DFT-HSE06 gives the (001) RuP₃ surface (P-1) (thickness t = 18.1 Å) (remark: doubtful) a WF of 5.22 eV. HSE12s predicts that the (10-10) LaRu₂NiGa₄ surface (R-3m) (thickness t = 3.6 Å) has a WF of 3.69 eV. DFT-HSE06 gives the (100) surface of PdAg5 (Cmmm) (8.1 Å film) a WF of 4.30 eV. DFT (LDA) predicts that a film with its surfaces parallel to the (100) planes of Zr₂Sn (thickness ≈ 8 Å, Pb substituted for the outermost Sn) has a WF of 4.04 eV. DFT-PBEsol predicts that the (100) MnFe₂B surface (I-4) (thickness t = 8.3 Å) (remark: doubtful) has a WF of 4.70 eV. DFT-HSE06 gives the (110) MgFeRhPt surface (F-43m) (thickness t = 6.4 Å) a WF of 4.29 eV. DFT-PBEsol predicts that the (10-11) RuNi₂Cu₂ surface (R-3m) (thickness t = 6.6 Å) has a WF of 4.81 eV. r2SCAN+rVV10 predicts that the (10-10) surface of AuCoO2 (R-3m) (8.3 Å film) has a WF of 5.04 eV. DFT-PBEsol predicts that the (110) Hf₂MnRh surface (Fm-3m) (thickness t = 4.5 Å) has a WF of 4.10 eV. DFT-PBEsol predicts that the (010) CoFe surface (Cmme) (thickness t = 4.0 Å) has a WF of 4.97 eV. HISS gives the (11-20) surface of TiMoAlC (P63mc) (7.5 Å film) a WF of 3.61 eV. DFT-r2SCAN predicts that a 2D form of VPdTe₄ (remark: doubtful) has a WF of 4.74 eV. DFT-HSE06 gives the (101) NbMoN surface (P4/nmm) (thickness t = 11.4 Å) a WF of 4.35 eV. DFT-HSE06 predicts that the (100) SrIr₂Ge₂ surface (I4/mmm) (thickness t = 4.2 Å) has a WF of 4.11 eV. DFT-PBEsol predicts that the (100) Nb₄WGe₃ surface (I4/mcm) (thickness t = 10.0 Å) has a WF of 4.29 eV. HISS predicts that the (10-11) surface of Au4Zn (R-3m) (5.0 Å film) has a WF of 4.77 eV. r2SCAN+SOC gives the (100) YZrGe surface (P4/nmm) (thickness t = 8.3 Å) a WF of 3.43 eV. DFT-HSE06 gives the (110) NbFeIrAl surface (F-43m) (thickness t = 4.3 Å) a WF of 4.49 eV. AM05 gives As substituting for Ge in a sheet of GeSbTe3 (25% As) a WF of 4.81 eV. MS0 gives a film with its surfaces parallel to the (010) planes of AlCu (around 8 Å in thickness, indices relative to the ordered structure's axes, outermost Al exchanged for Sn) a WF of 4.08 eV. DFT-r2SCAN gives the (101) Mg₅Y surface (P4/mmm) (thickness t = 6.7 Å) a WF of 3.60 eV. rVV10 predicts that a 2D form of TiSTe (P2/m) (2-layer-thick film) has a WF of 5.22 eV. rev-vdW-DF2 predicts that the (10-10) Ca₂MgIn₆ surface (P-3m1) (thickness t = 11.1 Å) has a WF of 3.65 eV. DFT (LDA) gives the (10-10) MgZrSb₂ surface (P-3m1) (thickness t = 10.6 Å) a WF of 4.74 eV.